Calculated properties

Task: estimate the DFT (r2SCAN) result for the (20-21) IrMn3 surface in P6_3/mmc.
Answer: work function φ 4.27 eV

Q: What does DFT (r2SCAN) give for the (111) BNi6Sc2 surface in Fm-3m?
A: The work function φ is 4.45 eV.

Q: What does DFT (r2SCAN) give for the (121) surface of FeCo2B in Pnma?
A: The work function φ is 4.77 eV.

Task: estimate the DFT (r2SCAN) result for the (111) GaGeMn surface in P4/nmm.
Answer: work function φ 4.31 eV

Q: What does DFT (r2SCAN) give for the (101) C2TiZr2 surface in C2/m?
A: The work function φ is 3.38 eV.

Task: estimate the DFT (r2SCAN) result for the (110) surface of OsGe2 in C2/m.
Answer: work function φ 4.78 eV

Task: estimate the DFT (r2SCAN) result for the (110) surface of Fe5Ge in P4/mmm.
Answer: work function φ 4.69 eV

Q: What does DFT (r2SCAN) give for the (221) HfSnZn2 surface in P4/mmm?
A: The work function φ is 4.12 eV.

Task: estimate the DFT (r2SCAN) result for the (100) O4RuTa surface in Cmmm.
Answer: work function φ 5.38 eV

Q: What does DFT (r2SCAN) give for the (213) surface of Ni2MnGa in I4/mmm?
A: The work function φ is 4.38 eV.

Q: What does DFT (r2SCAN) give for the (001) N3Sc2Ti surface in I4/mmm?
A: The work function φ is 2.02 eV.

Q: What does DFT (r2SCAN) give for the (112) Ge5Mn12 surface in I4/m?
A: The work function φ is 4.24 eV.

Task: estimate the r2SCAN+rVV10 result for the (10-14) surface of pilsenite (Bi4Te3) in R-3m.
Answer: work function φ 4.38 eV

Q: What does DFT (r2SCAN) give for the (021) IrZnZr surface in Cmcm?
A: The work function φ is 3.44 eV.

Q: What does DFT (r2SCAN) give for the (110) surface of NiB in Cmcm (no spin)?
A: The work function φ is 4.81 eV.

Task: estimate the DFT (r2SCAN) result for the (21-30) AlFe3Sc2 surface in P6_3/mmc.
Answer: work function φ 3.65 eV

Task: estimate the DFT (r2SCAN) result for the (011) FeMo5Ta6 surface in Immm.
Answer: work function φ 3.91 eV

Task: estimate the DFT (r2SCAN) result for the (112) AlNi3Sc3 surface in Cmcm (spin polarisation off).
Answer: work function φ 3.71 eV

Task: estimate the DFT (r2SCAN) result for the (211) surface of Ti6PtIn in Pm-3.
Answer: work function φ 3.77 eV

Task: estimate the DFT (r2SCAN) result for the (100) Cr3Si-type Nb3Pt surface.
Answer: work function φ 4.11 eV

Q: What does DFT (r2SCAN) give for the (01-15) Ca2CuPd3 surface in R-3m?
A: The work function φ is 3.37 eV.

Q: What does DFT (r2SCAN) give for the (0001) C3OTi4 surface in R-3m?
A: The work function φ is 4.45 eV.

Q: What does DFT (r2SCAN) give for the (021) Mg2Ni7 surface in C2/m?
A: The work function φ is 4.27 eV.

Q: What does DFT (r2SCAN) give for the (211) S2Zr9 surface in I4_1/amd?
A: The work function φ is 3.42 eV.

Task: estimate the DFT (r2SCAN) result for the (114) surface of eta-Mn3N2 in I4/mmm.
Answer: work function φ 3.74 eV

Q: What does DFT (r2SCAN) give for the (21-3) surface of Pt6Si5 in P21/m?
A: The work function φ is 5.10 eV.

Task: estimate the DFT (r2SCAN) result for the (112) Ge4Pd2Th3 surface in C2/m.
Answer: work function φ 3.63 eV

Task: estimate the DFT (r2SCAN) result for the (100) surface plane of palladium diarsenide (PdAs2) in C2/c.
Answer: work function φ 4.96 eV

Task: estimate the DFT (r2SCAN) result for the (10-10) InNTi2 MAX phase surface.
Answer: work function φ 3.86 eV

Task: estimate the DFT (r2SCAN) result for the (112) As4Eu3Pd3Zn surface in Pmmm.
Answer: work function φ 3.79 eV

Task: estimate the DFT (r2SCAN) result for the (130) B4Co4Sr surface in P4_2/n.
Answer: work function φ 3.90 eV

Q: What does DFT (r2SCAN) give for the (332) surface of CuAl2-type Ta2Ni in I4/mcm (no spin)?
A: The work function φ is 4.32 eV.